First-principles data

## ZnMnSnO4 (P4_122)
r2SCAN+U results
free path beyond which half of the heat is carried at 300 K by the Boltzmann equation in r2SCAN+U: 111.4 nm
share of the heat-carrying phonons' scattering that is by four-phonon collisions at 300 K by the Boltzmann equation in r2SCAN+U: 6.8 %